{"compound": "(101) surface of α-cristobalite SiO2 with a single-silanol density of 4.9 nm⁻²", "system": "Hf atom (in C12H34HfN4; bonded to 4 N, and to O of the surface) of reacted Hf(NEtMe)4 (turned into C12H34HfN4 (with H2 from the slab, on O)), coverage = 0.61/nm2", "method": "PBEsol ΔSCF on r2SCAN+rVV10 geometries", "remark": "not checked against measurements; other products may be lower; less sure for a transition metal in a compound", "Hf 4f7/2 core-level shift (CLS) referenced to Hf coordinated by 4 N in the free Hf(NEtMe)4 molecule [eV]": 1.69}
{"compound": "Te adsorbed on free-standing single-layer 2H-MoTe2", "method": "r2SCAN+rVV10", "remark": "not checked against measurements", "neutral defect formation energy relative to bulk Te [eV]": 1.15, "formation energy of the neutral defect under Mo-rich conditions [eV]": 1.48, "formation energy of the neutral defect under Te-rich conditions [eV]": 1.15}
{"compound": "Nb", "space_group": "Im-3m, cubic", "system": "shear plane (001), shear direction [100], remaining stresses zero", "method": "RPBE", "Cauchy shear stress τ under 1.4% shear deformation [GPa]": 0.22, "Cauchy shear stress τ under 3.5% shear deformation [GPa]": 0.52, "Cauchy shear stress τ under 7% shear deformation [GPa]": 0.93, "Cauchy shear stress τ under 10.5% shear deformation [GPa]": 2.38, "Cauchy shear stress τ under 14% shear deformation [GPa]": 4.21, "Cauchy shear stress τ under 17.5% shear deformation [GPa]": 6.14}
{"compound": "MgZn2-type KNa2", "system": "cell and coordinates from the r²SCAN meta-GGA", "method": "HSE06 + Boltzmann transport with a constant mean free path", "remark": "not checked against measurements; a lower, magnetic state may exist", "transverse orbital magnetoresistance Δρ/ρ at Bλ = 100 T nm (averaged over three axes) [%]": 4.7, "transverse orbital magnetoresistance Δρ/ρ at Bλ = 1000 T nm (averaged over three axes) [%]": 91, "orbital contribution to the longitudinal magnetoresistance at Bλ = 100 T nm, averaged over x, y and z [%]": 2.4, "orbital contribution to the longitudinal magnetoresistance at Bλ = 1000 T nm, averaged over x, y and z [%]": 33}
{"compound": "InGaZnO4 (amorphous, quench rate = 270 K/ps)", "system": "Ga atom (bonded to 4 O; 3.98 Å from the defect) at interstitial H (charge -1; as H on metal; nearest metals Ga at 1.7 Å, Zn at 1.8 Å, Zn at 2.6 Å, In at 3.0 Å and Ga at 3.1 Å)", "method": "HSE06 on r2SCAN geometries", "remark": "such values missed their lab check; a learned potential made the glass; usually not the lowest form at this charge", "⁷¹Ga QCC (C_Q) [MHz]": 35.9}
{"compound": "a Si dangling bond (backed by three O) with added O near the interface of SiO2 on the polar faces of 4H-SiC", "system": "4.6 Å into the amorphous SiO2 from interface 1, the Si face, (0001), of 4H-SiC against SiO2", "method": "HISS", "remark": "one site in one model; the site was built around H, so may be tight; a lower structure may be missing; the passivant also bonds to other atoms; not checked against measurements", "binding energy of O relative to a free O atom (positive if bound), charge state -1 before and after binding [eV]": 7.69, "binding energy relative to an isolated O atom with the Fermi level at midgap of 4H-SiC (positive = bound) [eV]": 5.32, "O binding energy E_b (free-atom reference, positive if bound, E_F at the 4H-SiC CBM) [eV]": 7.69}
{"compound": "second transition state in the aqueous cleavage of the Si-O bond of Si(CH3)3-OSiH3 (a cluster model of a low-k organosilicate) by OH⁻", "system": "3 further explicit waters, etchant at 1 mol/L, associative path; at this point: Si-O breaks", "method": "B3LYP-D4/C-PCM", "Si–O(leaving group) distance [angstrom]": 2.299, "magnitude of the imaginary frequency ν‡ [cm^-1]": 107}
{"compound": "arsenic-doped Si3Ge (P-4m2) containing 7.5×10²⁰ cm⁻³ of substitutional As_Ge (6.25% of that sublattice)", "system": "ordered alloy supercell, periodic charge-neutral doping, pristine r2SCAN lattice constants, SOC not included", "method": "LAK on r2SCAN geometries", "remark": "the same calculation in HSE06 missed its lab check", "theoretical band gap change of the undoped host at the same electron concentration in a jellium background [eV]": 0.003}
{"compound": "TaSi2(10-11) surface", "space_group": "P6422, hexagonal", "system": "outer planes as cut: TaSi/Si/Si/Si at depths of 0.0/0.5/1.1/1.2 Å", "method": "RPBE//rev-vdW-DF2", "remark": "not checked against measurements", "surface energy γ (at mid-range chemical potentials) [J/m2]": 2.07}
{"compound": "amorphous Al2O3 slab bearing 7.2 OH per square nanometer of surface", "system": "band of the O-H stretch of OH bonded to Al (one mode per cell) at the reacting site before the step O-H* + SiMe3(NMe2) → O-SiMe3* + HNMe2, simulation cell of 1.1 nm²", "method": "r2SCAN+rVV10", "remark": "such values missed their lab check in r2SCAN+rVV10; one small patch, and a learned potential made the glass", "ω_harm [cm^-1]": 3892, "anharmonic wavenumber ν̃_anh (Morse approximation) [cm^-1]": 3707, "harmonic frequency of the deuterated isotopologue (D replacing H) [cm^-1]": 2835}
{"compound": "clean Cu(111)", "system": "C atom (bonded to 4 C) of intact adsorbed tBuCOOH, coverage = 1.14/nm2", "method": "r2SCAN ΔSCF on r2SCAN+rVV10 geometries", "remark": "not checked against measurements; the hole is probably overscreened in this small cell; a charge-transfer final state, so the main line may lie higher", "core-level C 1s binding-energy shift (relative to C bonded to 4 C in gaseous tBuCOOH, after adding the adsorbate-free surface's work function) [eV]": -0.45, "final-state (screening) part of the C 1s shift (relative to C bonded to 4 C in gaseous tBuCOOH, after adding the adsorbate-free surface's work function) [eV]": -1.49}
{"compound": "Si", "space_group": "Fd-3m, cubic", "system": "H interstitial at the (111) ISF, q = +1", "method": "PBEsol on rescaled r2SCAN geometries (VASP)", "remark": "not checked against measurements", "ΔE_seg, most favourable site in the fault, negative values favouring segregation [eV]": -0.034}
{"compound": "intermediate of the gas-phase ligand exchange TiCpCl3 + AlH3 → TiHCpCl2 + AlH2Cl", "system": "spin singlet, original and newly formed bonds coexisting", "method": "PBE0-D3(BJ)//ωB97X-D3(BJ)", "remark": "not checked against measurements", "enthalpy minus the summed enthalpies of the isolated reactants, all at 298 K [kJ/mol]": -96.4}
{"compound": "Si–O bond scission in Si(CH3)(OH)2–OSiH3 (low-k SiCOH cluster model) by H3PO4 together with H3O⁺ in water", "system": "extra explicit H2O: 3, etchant: 1 mol/L, preassociated, mechanism: associative", "method": "PBE0-D3(BJ)/SMD//B3LYP-D4", "remark": "this method missed its lab check", "effective activation Gibbs energy at 25 °C (maximum rise above the lowest preceding minimum, reactants included) [kJ/mol]": 70.4, "log10 of the reaction rate per bond in 1/s from the Eyring equation at 25 °C with the preassociated etchant complex at 1 M": 0.5}
{"compound": "rock-salt MgO", "system": "sodium at the magnesium position complexed with a missing oxygen atom, most stable configuration of each charge state", "method": "DD-r2SCAN", "remark": "the supercell may bias an open shell's anisotropy; not checked against measurements", "P_min (q = 0), lowest principal value of the elastic dipole tensor P_ij (P > 0 for expansion) [eV]": 4.0, "intermediate eigenvalue of the elastic dipole tensor in charge state 0 (positive for lattice expansion) [eV]": 7.8, "largest eigenvalue of the defect force-dipole tensor at charge 0 (positive when the defect expands the lattice) [eV]": 7.8}
{"compound": "vacant O site with NH introduced, near the interface of amorphous Al2O3 on amorphous InGaZn4O7", "system": "at a depth of 0.2 Å in amorphous Al2O3 from interface 1", "method": "HSE06", "remark": "one site in one model; not checked against measurements", "E_B vs. free NH radical, positive if bound, constant charge 0 [eV]": 5.24}
{"compound": "the gas-phase dissociative ionization e⁻ + AlH2(NMe2) → AlH2⁺ + NMe2 + 2 e⁻", "method": "ωB97M-V//ωB97X-D3(BJ)", "remark": "not checked against measurements", "0 K thermochemical limit for the reaction [eV]": 11.08}
{"compound": "amorphous In-Ga oxide (In:Ga = 1:5)", "system": "O atom (bonded to 1 In and 2 Ga; 2.30 Å from the defect) at an O vacancy (charge 0; the missing O was bonded to 1 In and 3 Ga; nearest metals Ga at 1.3 Å, In at 2.2 Å, Ga at 2.4 Å, Ga at 3.0 Å and In at 3.5 Å)", "method": "r2SCAN", "remark": "not checked against measurements; a learned potential made the glass; with the core hole its sign may differ", "initial-state oxygen 1s core-electron binding energy minus its mean value in the film without defects [eV]": -0.17, "O 1s binding energy shift in the initial-state approximation, relative to the same atom without the defect [eV]": -0.10}
{"compound": "an O vacancy in amorphous In-Ga oxide (In:Ga = 3:1)", "method": "DD-PBE0 + transition-state theory with r2SCAN prefactors", "remark": "a learned potential made the glass; not checked against measurements", "sample-to-sample standard deviation of the diffusion activation energy, charge +2, 100–400 °C [eV]": 0.21}
{"compound": "unsupported 5-cation-layer HfO2 (111) slab cleaved from the monoclinic P21/c phase", "system": "O → 2 F substitution, 2 per 49 Å² on each side", "method": "r2SCAN+rVV10", "remark": "not checked against measurements", "average bond distance of surface fluorine coordinated by 1 cation [angstrom]": 1.91, "avg. Bader charge of surface F (1-fold cation-coordinated) [e]": -0.69, "average bond length of 2-fold coordinated surface F [angstrom]": 2.12, "mean net Bader charge of surface F coordinated to 2 metal atoms [e]": -0.75, "average bond length of 3-fold coordinated surface O [angstrom]": 2.11, "mean net Bader charge of surface O coordinated to 3 metal atoms [e]": -1.29}
{"compound": "CHOH adsorbed on Si-terminated PtSi(011) (axes b < a < c)", "method": "RPBE//rev-vdW-DF2", "remark": "the same calculation in rev-vdW-DF2 missed its lab check", "formation energy relative to CH4(g), H2O(g) and H2(g) [eV]": 2.10}
{"compound": "Si2N2O", "space_group": "Cmc21, orthorhombic", "system": "hydrogen interstitial migration, path: the lowest for long-range travel along one line, charge +1", "method": "r2SCAN", "remark": "not checked against measurements", "migration energy ΔE_m [eV]": 1.61}
{"compound": "wurtzite AlN with Er on 16.7% of the cation sites", "system": "stress-free, one quasi-random Al40Er8N48 cell", "method": "HSE06", "remark": "the same calculation in r2SCAN+rVV10 missed its lab check", "k_t^2 [%]": 10.4}
{"compound": "the gas-phase ion-pair formation e⁻ + BeI2 → BeI⁺ + I⁻ + e⁻", "method": "PBE0-D3(BJ)//ωB97X-D3(BJ)", "remark": "not checked against measurements", "0 K thermochemical limit for the reaction [eV]": 9.33}